DFT-r2SCAN run on Hf6RuAs2 (space group #189) finished: mean Bader basin volume (Hf) = 16.7 Å³, mean Bader basin volume (Ru) = 24.1 Å³, mean Bader basin volume (As) = 24.3 Å³
r2SCAN+rVV10 run on Tl5LaSe4 (space group C2/m) finished: field gradient Vzz (La) = 2.70 ×10²¹ V/m², field gradient's asymmetry (La) = 0.72, quadrupole coupling size (La) = 13.5 MHz, highest NQR line (La) = 2.72 MHz
r2SCAN+rVV10 run on LiTlTe2 (space group #122) finished: electron mass (in the ab plane) = 0.21 m_e, electron mass (along c) = 0.30 m_e
DFT-r2SCAN run on Ba2Sr6Ca3 (space group Immm) finished: energy of formation = 0.1 eV/atom
r2SCAN+rVV10 run on Ac3AsS5Cl2 (space group #9) finished: energy above hull = 0.0 meV/atom, cohesive energy = 5.12 eV/atom, density = 5.50 g/cm³, formation energy with spin-orbit coupling = -2.157 eV/atom
DFT-r2SCAN run on SrPt3P (space group #63) finished: interband ε2 (0.5 eV) = 24, interband ε2 (0.75 eV) = 23, interband ε2 (1 eV) = 24, interband ε2 (1.25 eV) = 23, interband ε2 (1.5 eV) = 18, interband ε2 (2 eV) = 20
r2SCAN+U run on K2NaPuF6 (space group #14) finished: other spins edge below the valence band top = 4.40 eV, other spins edge above the conduction band bottom = 0.61 eV
DFT-r2SCAN run on RbNbO3 (space group P4mm) finished: electron density of states mass = 1.8 m_e, effective density of conduction states at 300 K = 6e+19 per cm³, distance to the next conduction band = 2.42 eV, hole mass = 1.6 m_e, hole density of states mass = 4.1 m_e, effective density of valence states at 300 K = 2.1e+20 per cm³